Computed values

formula & symmetry & system & functional & remark & result \\
\hline
C4H6I2N2Zn & Cmcm & at 8 GPa & rVV10 & doubtful & harmonic mean of the directional hole effective masses 0.598 mₑ \\
cubic perovskite rubidium calcium hydride & - & (001) biaxial strain, ε = +1.6% & hybrid DFT (HSE06) & doubtful & harmonic mean of the directional hole effective masses 1.890 mₑ \\
orthorhombic BCaF5 & Pmn21, #31 & - & rSCAN & - & harmonic mean of the directional hole effective masses 6.062 mₑ \\
RbMg4Sb3 & P4/mmm & -1% uniaxial strain along [001] & r²SCAN+D4 & - & harmonic mean of the directional hole effective masses 0.549 mₑ; ΔE vs. the undeformed cell 0.334 meV per atom; applied uniaxial stress (σ > 0 for tension) -0.349 GPa \\
monoclinic Ge2LaMo2O16Y3 & C2, #5 & (010) biaxial strain, ε = +3% & DFT (r2SCAN) & doubtful & harmonic mean of the directional hole effective masses 5.520 mₑ \\
C3H8ClNO4 & P21/c & at 4 GPa & PBEsol+D3(BJ) & doubtful & harmonic mean of the directional hole effective masses 4.263 mₑ \\
monoclinic Ag2GaGeO6Y & C2, #5 & pressurized to 3 GPa & DFT (r2SCAN) & - & harmonic mean of the directional hole effective masses 1.931 mₑ \\
orthorhombic AuBaLuS2Te & Cmcm, #63 & - & DFT (PBEsol) & - & harmonic mean of the directional hole effective masses 0.455 mₑ \\